First-principles data

We ran LDA on As1 Ba2 Cs2 P1 (space group P4mm) and found that its theoretical band gap E_g is 0.80 eV.
We ran r2SCAN on Hg2SnSiAs4 (space group Aem2) (remark: doubtful: it includes the strain energy of another functional's geometry) and found that its energy relative to the ordered I-4 structure is 49.24 meV/atom.
We ran vdW-DF3-opt1 on Pt1 S6 Zr2 (space group P-31m) (-1% biaxial strain in the (0001) plane) and found that its volume is 21.1 Å3/atom.
We ran TM on Hf3 Pt1 (space group Pm-3n) and found that its volume is 19.1 Å3/atom.